Computed values

r²SCAN gives La–Ce co-doped polar o-phase HfO2 (Pca2_1) with La on 6.25% and Ce on 3.12% of cation sites, compensated by vacancies on 1.56% of O sites (no applied stress, one quasirandom Hf29La2CeO63 supercell, single-domain homogeneous reversal, Pbcm-mediated, O crossing from one side of the cation planes to the other) (remark: the same calculation in r2SCAN+rVV10 missed its lab check; real films switch at far lower fields) an intrinsic switching field from the maximum slope of the energy path, forward of 17.6 MV/cm and an intrinsic switching field from the maximum slope of the energy path, backward of 17.6 MV/cm.

r²SCAN with a full core hole predicts that an O atom (neighbours Zn at 2.06 Å (which has 4 O), In at 2.08 Å (5 O), In at 2.16 Å (6 O), In at 2.41 Å (6 O)) in non-crystalline InGaZnO4 (no defects, quench #1, broadening = 1 eV, energy calibrated to expt. ZnO peak) (remark: such values missed their lab check; a learned potential made the glass) has an O K-edge XANES onset energy at σ = 0.25 Mb of 531.49 eV, a spectral centroid E_c of the oxygen K-edge absorption in the range 528 to 548 eV of 538.16 eV, an energy of the 1st of 2 peaks in the oxygen K-edge X-ray absorption spectrum of 533.3 eV and an O K-edge absorption peak energy (2nd of 2 peaks) of 538.6 eV.